| compound | system | functional | result |
|---|---|---|---|
| zincblende gallium(III) arsenide | lithium–silicon complex (Liᵢ–Si_As), charge 0, C3v symmetry, local vibrational mode: the 3rd highest of 4, shared by the defect's Si and Li, 2-fold degenerate | r2SCAN meta-GGA | fraction of the mode's kinetic energy localized on the defect's Si atom 0.61; fraction of the mode's kinetic energy localized on the defect's Li atom 0.17; largest single-atom fractional contribution to the mode kinetic energy among the 3 Ga neighbors 2.41 Å away from the Si of the defect 0.06; mode KE fraction on one Ga at 2.41 Å from defect Si (2nd highest of 3 values) 0.06; mode KE fraction on one Ga at 2.41 Å from defect Si (3rd highest of 3 values) 0.05 |
| α-gallium(III) nitride | fluorine–boron complex (Fᵢ–B_Ga), charge -1, C3v symmetry, local vibrational mode: the 2nd highest of 7 | r2SCAN meta-GGA | mode kinetic energy fraction on N at 2.16 Å from the defect's F 0.27; fraction of the mode's kinetic energy localized on the defect's F atom 0.16; KE(N)/KE(mode) for N at 1.63 Å from defect B (higher ratio of 2 such atoms) 0.12; mode kinetic energy fraction on N at 1.62 Å from the defect's B 0.12; proportion of the vibrational mode's kinetic energy carried by an N neighbour 1.63 Å away from the B of the defect (lesser share of 2 such neighbours) 0.11; fraction of the mode's kinetic energy localized on the defect's B atom 0.10 |